cubic BAs [F-43m] was studied in r2SCAN meta-GGA, where its density equals 5.20 g/cm³, its energy above competing phases equals 19 meV/atom and its cohesive energy equals 4.63 eV/atom. In the lab, BAs (F-43m) shows a density of 5.22 g/cm³ (zincblende, 300 K).
Within r2SCAN meta-GGA, Al1 Be1 Co1 Fe1 [P4mm] is found to have a density of 5.91 g/cm³, a cohesive energy of 4.44 eV/atom and a states at Fermi level of 0.379 per eV per atom.
CaCu2Al [P63/mmc] was studied in r2SCAN meta-GGA, where its density equals 4.21 g/cm³, its energy above competing phases equals -12 meV/atom, its cohesive energy equals 3.65 eV/atom and its states at Fermi level equals 0.39 per eV per atom.
Cs2 Ni1 Te2 [Pnnm] was studied in r2SCAN+rVV10, where its density equals 5.16 g/cm³, its energy above competing phases equals 79 meV/atom and its cohesive energy equals 3.10 eV/atom.
Within r2SCAN meta-GGA, Cu3In9Se14 [P1] is found to have a density of 5.30 g/cm³, an energy above competing phases of 21 meV/atom and a cohesive energy of 3.25 eV/atom.
Fe1 N2 Pr1 [Cmcm] was studied in r2SCAN meta-GGA, where its density equals 6.96 g/cm³ and its energy above competing phases equals -37 meV/atom.
Within r2SCAN meta-GGA, B4 Mg1 Sc1 [P6/mmm] is found to have a density of 3.17 g/cm³, an energy above competing phases of 7 meV/atom, a cohesive energy of 5.61 eV/atom and a states at Fermi level of 0.15 per eV per atom.
Li2 O17 Sr8 [I4/mmm] was studied in r2SCAN meta-GGA, where its density equals 4.52 g/cm³, its energy above competing phases equals 46 meV/atom and its cohesive energy equals 4.48 eV/atom.
Within r2SCAN meta-GGA, Zr4Zn3 [P6/mmm] is found to have a density of 7.06 g/cm³, an energy above competing phases of 19 meV/atom, a cohesive energy of 4.13 eV/atom and a states at Fermi level of 0.89 per eV per atom.
Hf9 O32 Sn5 Ti2 [P2] was studied in r2SCAN meta-GGA, where its density equals 8.19 g/cm³, its energy above competing phases equals 34 meV/atom and its cohesive energy equals 6.73 eV/atom.
LuMg2S3 [P-3m1] was studied in r2SCAN meta-GGA, where its density equals 4.86 g/cm³, its energy above competing phases equals 86 meV/atom, its cohesive energy equals 4.51 eV/atom and its states at Fermi level equals 0.19 per eV per atom.
Within r2SCAN+rVV10, (OF2)(PF5) [Pm] is found to have a density of 2.44 g/cm³, an energy above competing phases of 45 meV/atom and a cohesive energy of 3.28 eV/atom.